Simulation summary

Calculations on Nb3Ru4Al in I4/mmm with SevenNet-0 (machine-learned potential) yield an isotropic shear modulus μ (Hill approximation) of 29.70 GPa, a VRH-averaged elastic modulus E of 85.06 GPa, an elastic constant C11 of 260.9 GPa, an elastic constant C12 of 179.9 GPa, an elastic constant C13 of 190.8 GPa and an elastic constant C33 of 231.9 GPa. Calculations on aluminum diboride (AlB2) in P6/mmm with r2SCAN meta-GGA yield a c-axis resistivity–mean free path product of 6.830 10⁻¹⁶ Ω m².